Relaxed structures from a DFT study of these cases:
- an O vacancy with added 2 F near the interface of SiO2 on the polar faces of 4H-SiC
- an O vacancy near the interface of SiO2 on the polar faces of 4H-SiC

They can include metastable forms and reference structures, such as a clean host or a free molecule. Learned potentials proposed many of the starting structures, and made any amorphous part.

A periodic cell (C91F2H8O62Si120, charge +2), relaxed in r2SCAN:
283
Lattice="11.0972 0 0 -0.4268 11.089 0 -0.8096 0.6209 25.9901" pbc="T T T"
C 4.053 4.643 0.509
C 4.921 1.635 0.632
C 3.161 7.633 0.627
C 10.841 0.122 0.745
C 7.952 1.044 0.725
C 1.879 2.387 0.738
C 10.002 3.062 0.745
C 9.158 6.053 0.723
C 6.144 6.871 0.689
C 8.264 9.043 0.695
C 2.304 10.567 0.74
C 7.018 3.888 0.761
C 1.026 5.308 0.761
C 0.173 8.302 0.766
C 5.29 9.822 0.774
Si 3.617 2.907 1.219
Si 2.784 5.874 1.207
Si 6.573 2.179 1.338
Si 5.728 5.138 1.282
Si 7.834 7.338 1.33
Si 4.864 8.097 1.324
Si 1.884 8.83 1.326
Si 7.013 10.332 1.266
Si 4.016 11.05 1.346
Si 1.447 0.668 1.36
Si 0.593 3.578 1.358
Si 8.724 4.318 1.357
Si -0.241 6.595 1.36
Si 9.97 9.515 1.357
Si 9.626 1.377 1.475
C 2.755 5.851 3.14
C 1.46 0.675 3.245
C 6.586 2.152 3.224
C 3.612 2.901 3.152
C 0.611 3.615 3.24
C 8.728 4.361 3.235
C 5.723 5.115 3.186
C -0.236 6.572 3.233
C 7.871 7.321 3.213
C 4.872 8.077 3.21
C 1.894 8.811 3.217
C 9.994 9.528 3.242
C 7.025 10.317 3.184
C 4.024 11.039 3.23
C 9.596 1.396 3.314
Si 3.174 1.184 3.846
Si 5.298 3.393 3.833
Si 2.333 4.131 3.813
Si 7.43 5.599 3.84
Si 4.448 6.35 3.828
Si 1.483 7.08 3.832
Si 6.582 8.579 3.827
Si 6.157 0.433 3.854
Si 0.202 1.903 3.907
Si 8.289 2.639 3.874
Si 10.434 4.852 3.865
Si 9.575 7.811 3.866
Si 3.595 9.313 3.856
Si 0.609 10.035 3.868
Si 8.718 10.76 3.885
C 6.163 0.418 5.747
C 5.306 3.382 5.735
C 2.336 4.126 5.726
C 7.437 5.598 5.734
C 4.45 6.346 5.727
C 1.482 7.075 5.731
C 6.585 8.567 5.726
C 3.177 1.174 5.751
C 0.195 1.901 5.784
C 8.29 2.635 5.758
C 10.437 4.854 5.75
C 9.581 7.809 5.752
C 3.6 9.305 5.752
C 0.616 10.033 5.764
C 8.719 10.758 5.768
Si 1.477 0.67 6.398
Si 9.575 1.399 6.38
Si 6.581 2.138 6.373
Si 3.607 2.892 6.383
Si 0.633 3.631 6.374
Si 8.724 4.362 6.363
Si 5.727 5.11 6.358
Si 2.756 5.845 6.375
Si -0.222 6.579 6.363
Si 7.863 7.327 6.355
Si 4.881 8.068 6.369
Si 1.901 8.798 6.383
Si 10.007 9.533 6.391
Si 7.012 10.279 6.391
Si 4.031 11.026 6.387
C 8.725 4.36 8.243
C 5.721 5.114 8.241
C -0.219 6.584 8.241
C 7.856 7.336 8.232
C 1.472 0.674 8.288
C 9.57 1.395 8.255
C 6.575 2.129 8.257
C 3.607 2.889 8.282
C 0.637 3.632 8.256
C 2.752 5.846 8.274
C 4.881 8.068 8.263
C 1.9 8.799 8.274
C 10.005 9.538 8.276
C 7.008 10.282 8.283
C 4.028 11.024 8.284
Si 6.989 3.857 8.84
Si 9.159 6.115 8.829
Si 7.87 0.917 8.921
Si 4.878 1.652 8.944
Si 1.905 2.401 8.929
Si 10.034 3.108 8.856
Si 4.029 4.609 8.921
Si 1.049 5.348 8.915
Si 6.161 6.832 8.892
Si 3.185 7.567 8.92
Si 0.194 8.301 8.904
Si 8.293 9.046 8.907
Si 5.305 9.785 8.927
Si 2.327 10.523 8.919
Si -0.667 11.267 8.912
C 10.046 3.095 10.72
C 6.977 3.849 10.69
C 9.155 6.122 10.676
C 7.872 0.924 10.829
C 1.901 2.412 10.832
C 4.031 4.612 10.826
C 1.045 5.345 10.823
C 6.159 6.832 10.786
C 3.186 7.57 10.824
C 0.186 8.297 10.793
C 8.289 9.046 10.799
C 5.303 9.786 10.829
C 2.32 10.526 10.805
C -0.675 11.277 10.802
C 4.873 1.652 10.871
Si 8.717 4.364 11.115
Si 1.462 0.68 11.425
Si 5.76 5.098 11.403
Si -0.268 6.565 11.413
Si 7.871 7.304 11.403
Si 1.886 8.804 11.435
Si 10.003 9.547 11.413
Si 9.576 1.429 11.475
Si 6.596 2.167 11.468
Si 3.591 2.906 11.518
Si 0.595 3.627 11.476
Si 2.755 5.849 11.471
Si 4.892 8.065 11.48
Si 7.01 10.283 11.457
Si 4.011 11.002 11.496
C 8.741 4.328 12.838
C 1.472 0.675 13.276
C 5.814 5.076 13.277
C -0.29 6.531 13.31
C 7.898 7.265 13.293
C 1.872 8.794 13.304
C 10.012 9.556 13.277
C 7.016 10.276 13.34
C 9.58 1.448 13.445
C 6.615 2.173 13.394
C 0.562 3.623 13.419
C 2.78 5.857 13.371
C 4.916 8.052 13.415
C 4.013 10.977 13.41
C 3.578 2.919 13.473
Si 7.629 5.437 13.822
Si 8.346 2.878 13.909
Si 10.188 4.794 13.877
Si 4.549 6.298 13.946
Si 1.413 7.074 13.921
Si 9.589 7.816 13.871
Si 0.61 10.046 13.91
Si 6.16 0.426 13.989
Si 3.156 1.146 13.988
Si 0.221 1.873 14.021
Si 5.341 3.412 13.985
Si 6.656 8.526 13.988
Si 8.721 10.774 13.958
Si 2.238 4.197 14.069
Si 3.548 9.215 14.059
C 8.708 4.411 15.166
H 1.248 7.148 15.366
O 9.532 7.945 15.496
O 0.662 10.214 15.549
O 6.043 0.426 15.596
O 2.95 1.02 15.613
O 5.511 3.623 15.607
O 4.795 6.159 15.565
O 6.986 8.558 15.612
O 8.728 10.513 15.583
O 0.432 1.661 15.671
O 1.974 4.482 15.674
O 3.317 8.934 15.664
Si 8.481 9.003 16.165
Si 1.526 0.541 16.257
H 8.685 4.453 16.252
Si 5.181 4.909 16.546
H 10.408 1.765 17.131
Si 2.387 5.128 17.121
O 2.436 6.743 17.096
Si 3.073 8.239 17.137
Si 6.216 0.732 17.168
O 7.437 1.778 17.311
O 3.867 4.556 17.412
O 6.272 5.276 17.666
O 8.755 8.944 17.726
O 4.873 1.424 17.767
O 4.538 8.171 17.794
O 6.091 10.384 17.865
O 1.21 11.493 17.852
O 9.996 1.486 17.959
O 2.078 9.099 18.076
O 1.489 4.575 18.342
Si 8.596 2.135 18.387
O 8.74 3.755 18.512
Si 5.581 9.051 18.649
O 8.954 6.458 18.7
Si 8.387 7.959 18.957
Si 1.465 10.309 18.967
O 6.775 8.041 19.05
Si 4.549 2.199 19.162
O 2.988 2.595 19.286
Si 5.884 5.023 19.267
O 5.489 3.465 19.404
Si 8.707 5.054 19.487
Si 1.875 3.692 19.665
H 4.83 5.915 19.741
O 0.057 9.988 19.677
O 8.133 1.433 19.771
O 4.854 9.549 19.988
O 7.234 5.202 20.135
O 0.52 2.975 20.19
O 2.498 10.652 20.187
O 4.956 1.155 20.319
O 9.041 8.55 20.295
O 9.791 4.846 20.665
Si 4.05 10.75 20.684
Si 10.074 9.664 20.837
O 2.416 4.647 20.89
Si 8.653 1.145 21.267
Si -0.52 3.57 21.295
O 9.226 10.959 21.312
O 9.517 2.444 21.722
O 1.005 6.678 21.778
O -0.274 9.005 22.117
O 7.339 0.922 22.21
Si 1.618 5.23 22.183
O 4.51 10.647 22.239
O 0.403 4.175 22.505
Si 0.144 7.605 22.785
F 7.493 6.301 22.858
Si 5.602 11.539 23.052
O 9.95 6.744 23.245
O 2.496 5.515 23.523
O 5.198 1.607 23.787
Si 8.665 6.015 23.856
O 8.62 4.394 24.023
O 1.096 7.904 24.074
O 4.096 3.721 24.239
O 9.74 2.053 24.309
O 5.061 6.006 24.322
O 3.897 8.184 24.259
O 6.621 8.319 24.285
O 2.358 10.113 24.326
O 8.684 10.399 24.327
O 6.131 10.724 24.34
O -0.019 11.256 24.316
O 2.606 1.593 24.357
Si 3.657 5.196 24.599
Si 4.061 2.215 24.724
Si 5.287 7.538 24.803
Si 2.403 8.557 24.752
Si 7.28 9.726 24.831
Si 1.482 11.327 24.879
Si 9.616 11.646 24.861
Si 8.749 3.128 25.013
O 7.415 2.126 25.334
F 0.114 5.737 25.331
O 8.397 6.729 25.288
H 0.992 3.013 25.632
H 6.222 4.486 25.656
H -0.649 8.897 25.659
H 4.451 10.45 25.671

A periodic cell (C91F2H8O62Si120), relaxed in r2SCAN:
283
Lattice="11.0972 0 0 -0.4268 11.089 0 -0.8096 0.6209 25.9901" pbc="T T T"
C 4.064 4.644 0.518
C 4.933 1.637 0.64
C 3.17 7.632 0.638
C 7.957 1.042 0.745
C 1.889 2.385 0.748
C 9.161 6.057 0.75
C 6.152 6.872 0.698
C 8.271 9.041 0.703
C 10.85 0.121 0.755
C 10.013 3.063 0.755
C 7.03 3.891 0.771
C 1.039 5.309 0.777
C 0.18 8.3 0.776
C 5.3 9.822 0.784
C 2.314 10.565 0.751
Si 3.628 2.903 1.23
Si 2.793 5.869 1.219
Si 6.592 2.178 1.348
Si 5.743 5.136 1.293
Si 7.849 7.329 1.34
Si 4.877 8.095 1.336
Si 1.891 8.825 1.338
Si 7.028 10.33 1.279
Si 1.458 0.666 1.372
Si 0.606 3.577 1.368
Si 8.739 4.319 1.369
Si -0.232 6.584 1.366
Si 9.981 9.509 1.366
Si 4.03 11.048 1.357
Si 9.634 1.375 1.483
C 2.765 5.853 3.149
C 6.592 2.156 3.234
C 3.621 2.903 3.159
C 0.62 3.616 3.248
C 8.736 4.361 3.245
C 5.731 5.118 3.194
C -0.228 6.573 3.241
C 7.876 7.324 3.224
C 4.88 8.078 3.219
C 1.901 8.811 3.225
C 10.001 9.528 3.249
C 7.032 10.318 3.194
C 4.033 11.041 3.237
C 1.468 0.675 3.253
C 9.604 1.397 3.32
Si 5.31 3.393 3.841
Si 2.343 4.13 3.82
Si 7.442 5.599 3.847
Si 4.458 6.349 3.835
Si 1.49 7.077 3.838
Si 6.593 8.577 3.835
Si 6.169 0.434 3.86
Si 3.184 1.183 3.853
Si 0.211 1.902 3.913
Si 8.299 2.639 3.882
Si 10.444 4.851 3.873
Si 9.584 7.808 3.87
Si 3.605 9.312 3.862
Si 0.618 10.033 3.874
Si 8.727 10.758 3.891
C 5.313 3.386 5.742
C 2.343 4.128 5.731
C 7.444 5.6 5.74
C 4.458 6.349 5.734
C 1.489 7.077 5.737
C 6.592 8.569 5.735
C 6.169 0.422 5.753
C 3.184 1.177 5.757
C 0.202 1.903 5.788
C 8.298 2.637 5.764
C 10.444 4.856 5.756
C 9.587 7.811 5.758
C 3.607 9.307 5.758
C 0.622 10.035 5.769
C 8.726 10.761 5.773
Si 1.482 0.674 6.401
Si 9.58 1.401 6.383
Si 6.587 2.143 6.377
Si 3.613 2.897 6.386
Si 0.639 3.634 6.377
Si 8.73 4.366 6.368
Si 5.733 5.115 6.363
Si 2.762 5.849 6.378
Si -0.217 6.582 6.367
Si 7.868 7.331 6.359
Si 4.886 8.073 6.373
Si 1.906 8.802 6.386
Si 10.011 9.536 6.394
Si 7.017 10.283 6.394
Si 4.036 11.03 6.39
C 8.733 4.362 8.247
C 5.729 5.116 8.246
C -0.212 6.586 8.245
C 7.864 7.337 8.237
C 1.479 0.675 8.291
C 9.578 1.397 8.257
C 6.583 2.132 8.26
C 3.614 2.891 8.286
C 0.644 3.634 8.257
C 2.759 5.847 8.278
C 4.888 8.07 8.268
C 1.907 8.801 8.278
C 10.012 9.54 8.28
C 7.016 10.285 8.287
C 4.035 11.026 8.287
Si 6.995 3.863 8.841
Si 9.163 6.119 8.83
Si 7.875 0.923 8.918
Si 4.883 1.657 8.942
Si 1.91 2.406 8.927
Si 10.04 3.111 8.854
Si 4.034 4.614 8.92
Si 1.053 5.351 8.912
Si 6.166 6.836 8.892
Si 3.189 7.571 8.919
Si 0.198 8.305 8.903
Si 8.298 9.051 8.906
Si 5.31 9.79 8.925
Si 2.332 10.527 8.918
Si -0.664 11.271 8.91
C 10.051 3.099 10.716
C 6.986 3.852 10.693
C 9.162 6.123 10.68
C 7.879 0.926 10.83
C 1.907 2.413 10.834
C 4.038 4.613 10.828
C 1.052 5.347 10.824
C 6.167 6.834 10.79
C 3.193 7.572 10.826
C 0.194 8.299 10.795
C 8.296 9.049 10.802
C 5.31 9.788 10.831
C 2.327 10.528 10.807
C -0.668 11.278 10.803
C 4.88 1.655 10.872
Si 8.733 4.358 11.112
Si 1.472 0.679 11.418
Si 5.772 5.096 11.397
Si -0.257 6.565 11.405
Si 7.882 7.303 11.397
Si 1.897 8.803 11.427
Si 10.014 9.546 11.405
Si 7.021 10.283 11.449
Si 9.588 1.429 11.461
Si 6.606 2.167 11.458
Si 3.601 2.904 11.507
Si 0.604 3.625 11.464
Si 2.764 5.848 11.462
Si 4.902 8.064 11.471
Si 4.021 11.002 11.486
C 8.739 4.341 12.837
C 1.476 0.679 13.276
C 5.815 5.082 13.279
C -0.285 6.536 13.308
C 7.901 7.273 13.295
C 1.878 8.799 13.303
C 10.016 9.561 13.276
C 7.021 10.281 13.339
C 9.584 1.454 13.443
C 6.62 2.178 13.392
C 0.565 3.628 13.42
C 2.782 5.861 13.369
C 4.919 8.057 13.416
C 4.019 10.983 13.409
C 3.582 2.922 13.471
Si 7.636 5.441 13.811
Si 8.355 2.881 13.895
Si 10.195 4.795 13.865
Si 4.554 6.3 13.934
Si 1.42 7.075 13.908
Si 9.596 7.817 13.86
Si 0.618 10.047 13.898
Si 8.729 10.779 13.945
Si 6.168 0.429 13.975
Si 3.162 1.148 13.976
Si 0.226 1.875 14.007
Si 5.347 3.413 13.972
Si 6.662 8.528 13.977
Si 3.556 9.218 14.044
Si 2.246 4.197 14.054
C 8.718 4.41 15.163
H 1.258 7.149 15.355
O 9.539 7.948 15.492
O 0.67 10.212 15.546
O 6.051 0.432 15.591
O 2.956 1.026 15.61
O 5.508 3.621 15.604
O 4.791 6.163 15.564
O 6.989 8.564 15.611
O 8.734 10.52 15.579
O 0.431 1.66 15.669
O 1.992 4.48 15.671
O 3.328 8.944 15.663
Si 8.488 9.008 16.148
Si 1.531 0.543 16.241
H 8.698 4.451 16.248
Si 5.186 4.911 16.53
H 10.395 1.732 17.097
Si 2.4 5.131 17.108
O 2.445 6.747 17.102
Si 3.08 8.244 17.123
Si 6.219 0.739 17.155
O 7.436 1.787 17.319
O 3.88 4.565 17.419
O 6.279 5.277 17.656
O 8.761 8.948 17.715
O 4.876 1.428 17.765
O 4.542 8.178 17.797
O 1.216 11.493 17.843
O 10.003 1.495 17.949
O 6.094 10.395 17.866
O 2.088 9.098 18.076
O 1.501 4.583 18.337
Si 8.603 2.137 18.385
O 8.747 3.757 18.522
Si 5.587 9.06 18.642
O 8.959 6.463 18.702
Si 8.395 7.968 18.945
O 6.783 8.051 19.047
Si 1.477 10.314 18.957
Si 4.554 2.205 19.157
O 2.994 2.602 19.289
Si 5.886 5.028 19.252
O 5.495 3.47 19.402
Si 8.709 5.059 19.489
Si 1.882 3.704 19.661
H 4.835 5.92 19.729
O 0.074 9.993 19.683
O 8.15 1.434 19.772
O 4.867 9.558 19.987
O 7.232 5.21 20.128
O 0.525 2.99 20.185
O 2.512 10.659 20.177
O 4.964 1.164 20.316
O 9.052 8.558 20.284
O 9.791 4.851 20.669
Si 4.063 10.758 20.684
Si 10.087 9.664 20.838
O 2.422 4.655 20.89
Si 8.664 1.146 21.272
Si -0.512 3.578 21.297
O 9.238 10.959 21.31
O 9.531 2.445 21.72
O 1.01 6.678 21.784
O -0.268 8.998 22.116
O 7.346 0.925 22.205
Si 1.631 5.234 22.192
O 4.523 10.656 22.237
O 0.415 4.176 22.504
Si 0.151 7.602 22.8
F 7.514 6.295 22.86
Si 5.612 11.546 23.063
O 9.959 6.743 23.254
O 2.511 5.515 23.525
O 5.201 1.616 23.781
Si 8.674 6.012 23.881
O 8.639 4.388 24.023
O 1.109 7.905 24.078
O 4.095 3.721 24.241
O 9.752 2.055 24.315
O 5.065 6.01 24.324
O 3.902 8.182 24.267
O 6.615 8.332 24.28
O 2.358 10.11 24.331
O 8.689 10.405 24.331
O 6.144 10.733 24.344
O -0.011 11.26 24.325
O 2.621 1.585 24.362
Si 3.665 5.196 24.618
Si 4.071 2.217 24.741
Si 5.295 7.539 24.82
Si 2.412 8.557 24.773
Si 7.287 9.728 24.847
Si 1.489 11.326 24.898
Si 9.624 11.65 24.88
Si 8.758 3.127 25.03
O 7.425 2.132 25.337
F 0.133 5.731 25.335
O 8.378 6.722 25.295
H 1.001 3.011 25.642
H 6.234 4.491 25.667
H -0.643 8.898 25.669
H 4.459 10.451 25.682

A periodic cell (C91F2H8O62Si120), relaxed in r2SCAN:
283
Lattice="11.0972 0 0 -0.4268 11.089 0 -0.8096 0.6209 25.9901" pbc="T T T"
C 4.053 4.65 0.527
C 3.167 7.635 0.628
C 10.835 0.135 0.749
C 4.923 1.637 0.655
C 1.879 2.394 0.731
C 9.956 3.057 0.728
C 6.155 6.867 0.708
C 8.27 9.039 0.703
C 7.921 1.022 0.774
C 7.016 3.892 0.794
C 9.214 6.04 0.798
C 0.175 8.304 0.809
C 5.295 9.823 0.788
C 2.301 10.577 0.755
C 1.068 5.409 0.876
Si 3.617 2.908 1.235
Si 0.584 3.609 1.278
Si 5.735 5.136 1.308
Si 2.822 5.891 1.299
Si 7.866 7.318 1.323
Si 4.875 8.096 1.336
Si 1.891 8.832 1.341
Si 7.018 10.319 1.292
Si 1.445 0.681 1.37
Si 6.576 2.178 1.374
Si 8.724 4.315 1.393
Si 9.977 9.521 1.371
Si 4.021 11.05 1.363
Si 9.613 1.38 1.479
Si -0.229 6.618 1.481
C 3.615 2.913 3.163
C 0.616 3.649 3.199
C 5.732 5.126 3.209
C 2.794 5.874 3.203
C 7.886 7.324 3.219
C 4.883 8.085 3.224
C 1.905 8.822 3.233
C 7.032 10.321 3.203
C 4.029 11.047 3.243
C 1.462 0.69 3.251
C 9.597 1.41 3.318
C 6.584 2.164 3.253
C 8.734 4.367 3.264
C -0.224 6.6 3.32
C 9.998 9.542 3.256
Si 2.339 4.143 3.819
Si 6.598 8.58 3.836
Si 6.165 0.439 3.868
Si 3.18 1.193 3.854
Si 0.207 1.928 3.893
Si 8.294 2.646 3.892
Si 5.305 3.402 3.853
Si 10.444 4.861 3.885
Si 7.443 5.605 3.857
Si 4.475 6.362 3.866
Si 1.503 7.095 3.874
Si 9.579 7.827 3.898
Si 3.608 9.319 3.87
Si 0.617 10.046 3.877
Si 8.727 10.771 3.896
C 2.339 4.137 5.733
C 7.446 5.608 5.75
C 6.594 8.575 5.738
C 6.168 0.428 5.759
C 3.183 1.185 5.758
C 0.201 1.919 5.777
C 8.295 2.644 5.772
C 5.31 3.395 5.753
C 10.445 4.861 5.767
C 4.466 6.359 5.757
C 1.495 7.09 5.762
C 9.582 7.825 5.778
C 3.609 9.315 5.765
C 0.621 10.045 5.773
C 8.725 10.772 5.777
Si 1.479 0.686 6.398
Si 9.581 1.412 6.383
Si 6.584 2.15 6.382
Si 3.61 2.905 6.389
Si 0.639 3.643 6.383
Si 8.73 4.373 6.375
Si 5.736 5.122 6.375
Si 2.765 5.857 6.389
Si -0.217 6.592 6.375
Si 7.866 7.339 6.371
Si 4.89 8.083 6.384
Si 1.908 8.815 6.396
Si 10.01 9.549 6.402
Si 7.017 10.29 6.397
Si 4.035 11.038 6.394
C 7.862 7.343 8.245
C 1.477 0.684 8.29
C 9.579 1.404 8.258
C 6.582 2.138 8.265
C 3.612 2.897 8.289
C 0.644 3.64 8.262
C 8.732 4.368 8.253
C 5.73 5.121 8.256
C 2.76 5.852 8.286
C -0.214 6.593 8.252
C 4.888 8.078 8.276
C 1.906 8.811 8.285
C 10.012 9.549 8.286
C 7.016 10.291 8.289
C 4.034 11.033 8.29
Si 6.995 3.868 8.847
Si 9.162 6.124 8.835
Si 7.876 0.929 8.919
Si 4.883 1.664 8.944
Si 1.909 2.413 8.929
Si 10.04 3.118 8.857
Si 4.035 4.619 8.925
Si 1.053 5.357 8.916
Si 6.165 6.843 8.899
Si 3.189 7.578 8.922
Si 0.197 8.312 8.907
Si 8.297 9.057 8.909
Si 5.309 9.797 8.928
Si 2.329 10.537 8.919
Si -0.664 11.279 8.913
C 10.05 3.103 10.718
C 6.985 3.856 10.698
C 9.161 6.126 10.683
C 7.879 0.931 10.831
C 1.907 2.418 10.836
C 4.038 4.617 10.832
C 1.051 5.351 10.826
C 6.165 6.838 10.794
C 3.192 7.577 10.827
C 0.192 8.304 10.797
C 8.296 9.053 10.802
C 5.309 9.794 10.831
C 2.324 10.534 10.807
C -0.669 11.283 10.805
C 4.88 1.659 10.872
Si 8.732 4.362 11.115
Si 1.471 0.684 11.419
Si 5.771 5.1 11.401
Si -0.259 6.568 11.406
Si 7.881 7.306 11.398
Si 1.895 8.808 11.425
Si 10.012 9.551 11.405
Si 7.021 10.286 11.446
Si 9.586 1.433 11.463
Si 6.606 2.17 11.46
Si 3.601 2.908 11.507
Si 0.602 3.629 11.465
Si 2.764 5.852 11.463
Si 4.9 8.069 11.471
Si 4.019 11.007 11.483
C 8.738 4.342 12.839
C 1.474 0.682 13.277
C 5.814 5.084 13.281
C -0.287 6.538 13.307
C 7.899 7.275 13.293
C 1.876 8.802 13.3
C 10.014 9.563 13.275
C 7.021 10.281 13.332
C 9.582 1.456 13.444
C 6.618 2.178 13.396
C 0.563 3.63 13.419
C 2.782 5.865 13.368
C 4.916 8.06 13.413
C 4.015 10.985 13.402
C 3.582 2.923 13.469
Si 7.635 5.443 13.813
Si 8.354 2.883 13.898
Si 10.194 4.798 13.866
Si 4.553 6.303 13.933
Si 1.418 7.078 13.905
Si 9.595 7.819 13.856
Si 0.615 10.049 13.895
Si 8.727 10.78 13.943
Si 6.166 0.424 13.963
Si 3.161 1.15 13.974
Si 0.224 1.878 14.007
Si 5.346 3.415 13.974
Si 2.248 4.197 14.044
Si 6.659 8.529 13.97
Si 3.554 9.221 14.038
C 8.718 4.413 15.164
H 1.251 7.155 15.35
O 9.537 7.947 15.488
O 0.667 10.212 15.543
O 6.045 0.388 15.576
O 2.955 1.027 15.607
O 5.505 3.625 15.607
O 4.795 6.17 15.563
O 6.983 8.56 15.603
O 8.728 10.518 15.577
O 0.427 1.66 15.67
O 2.002 4.472 15.66
O 3.321 8.948 15.656
Si 8.48 9.004 16.138
Si 1.528 0.542 16.235
H 8.698 4.453 16.25
Si 5.188 4.919 16.53
Si 6.227 0.695 17.134
H 10.4 1.701 17.117
Si 2.4 5.132 17.092
O 2.425 6.746 17.084
Si 3.066 8.239 17.108
O 7.447 1.74 17.28
O 3.882 4.584 17.421
O 4.892 1.39 17.742
O 6.283 5.276 17.659
O 8.742 8.93 17.705
O 4.526 8.152 17.781
O 1.206 11.488 17.837
O 6.1 10.356 17.853
O 9.997 1.455 17.962
O 2.075 9.091 18.064
O 1.495 4.569 18.305
Si 8.588 2.096 18.368
O 8.714 3.718 18.487
Si 5.574 9.028 18.626
O 8.942 6.425 18.658
Si 8.373 7.926 18.913
Si 1.456 10.303 18.944
O 6.761 8.007 19.03
Si 4.57 2.174 19.125
O 3.01 2.569 19.21
Si 5.895 5.002 19.252
O 5.512 3.439 19.376
Si 8.709 5.021 19.451
Si 1.901 3.661 19.599
O 0.044 9.976 19.652
O 8.111 1.4 19.753
H 4.844 5.883 19.75
O 4.848 9.534 19.964
O 0.547 2.919 20.091
O 7.246 5.182 20.13
O 2.488 10.64 20.169
O 4.952 1.138 20.296
O 9.029 8.507 20.253
O 9.822 4.795 20.595
Si 4.043 10.735 20.662
O 2.469 4.596 20.829
Si 10.053 9.625 20.797
Si 8.638 1.109 21.249
Si -0.487 3.507 21.2
O 9.192 10.905 21.283
O 9.548 2.394 21.659
O 1.022 6.601 21.707
Si 1.664 5.167 22.126
O -0.298 8.935 22.056
O 7.327 0.909 22.201
O 4.502 10.627 22.212
O 0.465 4.087 22.384
Si 0.181 7.552 22.715
Si 5.598 11.491 23.054
O 9.963 6.667 23.175
O 2.508 5.433 23.49
O 5.184 1.532 23.813
O 1.223 7.946 23.889
O 8.277 4.403 24.022
O 9.594 2.029 24.279
O 4.164 3.711 24.267
Si 9.364 5.636 24.26
O 5.038 6.02 24.304
O 6.728 8.2 24.328
O 3.964 8.252 24.281
O 2.352 10.142 24.348
O 8.708 10.373 24.335
O 6.143 10.604 24.279
O -0.026 11.335 24.317
O 2.614 1.616 24.375
F -0.538 4.614 24.608
Si 3.66 5.176 24.613
Si 2.44 8.576 24.742
Si 4.082 2.205 24.759
Si 5.317 7.526 24.834
Si 7.319 9.667 24.841
Si 1.474 11.356 24.902
Si 9.591 11.664 24.871
Si 8.598 3.104 24.999
O 7.304 2.099 25.357
O 8.738 6.644 25.363
F 0.408 6.409 25.478
H 1.027 2.991 25.625
H 6.228 4.5 25.689
H -0.662 8.85 25.705
H 4.461 10.454 25.686
